{"formula": "Lu6O3N2", "sg": "C2/m", "case": "-1.5% biaxial strain in the (100) plane", "xc": "r2SCAN", "maximum first-shell Lu–neighbour separation r_max [Å]": 2.369, "ε_zz (z normal to the (100) plane) [%]": 0.970}